crystal & symmetry & system & method & remark & result & measured \\
\hline
Pb2GeSn & R-3m & - & DFT (PBEsol) & - & E_f 0.23 eV/atom & - \\
LiCuGa2Se4 & I-4 & - & TASK & - & directionally averaged hole effective mass (harmonic mean) 0.666 m_0 & - \\
YBrCl2 & P1 & - & PET-OMat-S+D3(BJ) (machine-learned potential) & - & E_f -2.46 eV/atom & - \\
TiV2C2 & Immm & - & r2SCAN+D3(BJ) & - & density of electronic states g(E) within roughly 0.2 eV on either side of the Fermi level 0.374 states/eV per atom; direction-averaged Drude plasma frequency 3.703 eV; directionally averaged resistivity–mean free path product 15.33 10⁻¹⁶ Ω m² & - \\
SrLa2SnO6 & R3 & on the lattice of CaLa2SnO6 & DFT (PBEsol) & - & total (electronic + ionic) dielectric constant 17.6 & - \\
Ga5PAs4 & I-4m2 & on the lattice of In5PAs4 & DFT (r2SCAN) & - & mean NN distance 2.622 Å; mean Ga-site bond distance (CN = 4) 2.628 Å & - \\
ZrCu4Al & F-43m & - & DFT (PBEsol) & - & E_f -0.21 eV/atom & - \\
Ag6BiSb & Pmm2 & - & r2SCAN+D4 & - & density of electronic states g(E) within roughly 0.4 eV on either side of the Fermi level 0.244 states/eV per atom & - \\
CsNaTeBr4Cl2 & C2 & - & HSE12 & - & average volume per atom 40.5 Å³/atom & - \\
TaBTe & R-3m & - & vdW-DF2 & - & density of electronic states g(E) within roughly 0.2 eV on either side of the Fermi level 0.170 states/eV per atom & - \\
CuSeO3 & P-1 & - & HSE03 & not the ground state & computed band-gap energy 2.69 eV & CuSeO3 (phase not stated): band gap 3.9 eV \\
HfTi2SiO8 & Cmm2 & at 4.5 GPa & hybrid DFT (HSE06) & - & lattice parameter a 6.349 Å; lattice parameter b 6.412 Å; unit-cell edge length c 5.901 Å; calculated density 5.949 g/cm3; mean NN distance 1.856 Å; minimum first-shell distance around Ti 1.907 Å & - \\